Simulation summary

fluorinated anatase TiO₂(001) slab (F_term = 4.7 nm⁻²) + 3.1 HF nm⁻², removal of one surface atom as TiF4(g), cell area 1.28 nm² by RPBE//r²SCAN+rVV10 (remark: not checked against measurements; a rebuilt layer, which a real surface needn't reach; an upper bound) -> removal energy (at the easiest site found, with any ligands taken from the surface) 1.00 eV